Calculated properties

At the HSE06 level, RhPd5 (P4/mmm) ((100) biaxial strain, ε = -1%) (remark: without LO-TO splitting) shows a highest phonon wavenumber at q = 0 (without LO–TO splitting) of 240 cm-1. At the HSE06 level, WInAl2 (I4/mmm) shows a theoretical E_gap of 0.0 eV. At the HSE06 level, ZnCd4SSeTe3 (Cm) shows an atomic volume of 30 Å³/atom. According to PBEsol, Nb2TiSiC4 (P3m1) has an enthalpy of formation of 0.0 eV atom⁻¹. According to HSE06, Ta2W2Mo (I4mm) has a lowest zone-center optical phonon frequency (negative if imaginary) of 94.76 cm-1. At the rev-vdW-DF2 level, Li4NCl (R-3m) (remark: doubtful) shows an orientationally averaged effective hole mass (harmonic average) of 0.970 m0. According to LDA, ZrPtS3Te (P3m1) ((0001) biaxial strain, ε = +1%) has an atomic volume of 21 Å³/atom. According to r2SCAN, Ru5TiSi4 (P4/mmm) has an enthalpy of formation of -0.7 eV atom⁻¹. According to SevenNet-l3i5 (machine-learned potential), Cu2GeS2Te (Imm2) (remark: without LO-TO splitting) has a highest phonon wavenumber at q = 0 (without LO–TO splitting) of 321 cm-1. At the PET-OMat-S (machine-learned potential) level, Hg2MgSeTe2 (Cm) shows an atomic volume of 34 Å³/atom. At the optPBE-vdW level, LuNiGa (P-6m2) shows an enthalpy of formation of -0.6 eV atom⁻¹. At the r²SCAN+D3(BJ) level, Cs3PS3 (R3m) (+0.75% uniaxial strain along [1-100]) shows a mean clamped-ion dielectric constant of 3.672 and a mean long-wavelength refractive index of 1.916.